Simulation summary

Q: What does transition-state theory on optB88-vdW//r2SCAN+rVV10 give for the reaction SiH2(NEt2)2 → SiH(NEt2)2* + H* (SiH2(NEt2)2 = bis(diethylamino)silane) at a full inhibitor layer of (dimethylamino)trimethylsilane (bound by SiMe3(NMe2) → SiC5H14N* + ½ H2; 1.9 per nm²) on pristine Ru(0001) (in-plane cell area 1.57 nm², pressure of the gas 10 Pa) (remark: not checked against measurements; from a constrained structure, not a true saddle; the inhibitors move aside, over an unknown barrier; the rate leaves out the wait in a deeper state, so may be far too fast; the top may be a constrained point on the way into the layer; with estimated vibrations)?
A: The activation energy for reaction out of the adsorbed state from the Arrhenius equation at 250 °C is 0.44 eV, the log10 k_fwd (k_fwd in s⁻¹, adsorbed reactant) at 250 °C is 7.8, the log10(k_rev/s⁻¹) at 250 °C is 1.0 and the log10 of the reactive sticking probability at 250 °C is -5.5.

Q: What does transition-state theory on r2SCAN+rVV10 give for the reaction C2H2N3* + H2 → triazole + H* at a full inhibitor layer of 1,2,4-triazole (bound by triazole + OH* → C2H2N3* + H2O; 3.4 per nm²) on amorphous SiO2 with 4.1 OH per nm² (1.45 nm² cell, gas at 10 Pa) (remark: this method missed its lab check on layers' densities and losses; one patch of a glass that a learned potential made; the slab has a lower form)?
A: The activation energy for reaction out of the adsorbed state from the Arrhenius equation at 250 °C is 1.33 eV, the log10 of the prefactor of the reaction from the adsorbed state in s⁻¹ at 250 °C is 10.6, the log10 k_fwd (k_fwd in s⁻¹, adsorbed reactant) at 250 °C is -2.3, the log10(k_rev/s⁻¹) at 250 °C is 1.1, the kB T² d ln k_des/dT for the gaseous product at 250 °C is 0.58 eV and the log10(ν_des / s⁻¹) of the gaseous product at 250 °C is 16.3.

Q: What does transition-state theory on optB88-vdW//r2SCAN+rVV10 give for the reaction MoF6 → MoF5* + F* on W(110) + (2×1)-O(3-fold hollow) at θ = 1/2 (in-plane cell area 1.13 nm², pressure of the gas 10 Pa) (remark: r2SCAN+rVV10 missed its lab check on sticking probabilities; includes a rearrangement of the surface)?
A: The activation energy for reaction out of the adsorbed state from the Arrhenius equation at 250 °C is 0.10 eV, the log10 k_fwd (k_fwd in s⁻¹, adsorbed reactant) at 250 °C is 11.8 and the log10 of the forward rate per site in s⁻¹ at 250 °C, ignoring the reverse reaction is 4.2.

Q: What does transition-state theory on rev-vdW-DF2//r2SCAN+rVV10 give for the reaction CF3COOH → O2CCF3* + H* (opening one of the surface's Si-N bonds) on amorphous Si3N4 with 4.3 NH2 and 4.3 NH per nm² (1.16 nm² cell, gas at 10 Pa) (remark: this method missed its lab check on sticking probabilities; its edge-sharing tetrahedra may be unusually reactive; one patch of a glass that a learned potential made; the slab has a lower form; with estimated vibrations)?
A: The activation energy for reaction out of the adsorbed state from the Arrhenius equation at 250 °C is 0.06 eV, the log10 k_fwd (k_fwd in s⁻¹, adsorbed reactant) at 250 °C is 12.0, the log10(k_rev/s⁻¹) at 250 °C is 7.8 and the log10 of the forward rate per site in s⁻¹ at 250 °C, ignoring the reverse reaction is 4.3.